First-principles data

At the DFT-PBEsol level, a neutral Ni vacancy in TiCo2NiSi2 (P21/m) (24-atom cell, from the pure elements) shows an E_form of 1.7 eV. At the DFT-PBEsol level, NbRbS3 (Cmc2_1) shows a lattice parameter a of 7.025 Å, a lattice parameter b of 12.13 Å, a cell parameter along the c axis of 5.885 Å, a theoretical density of 3.636 g/cc, an avg. NN distance r_NN of 2.539 Å and a shortest interatomic contact of 2.260 Å.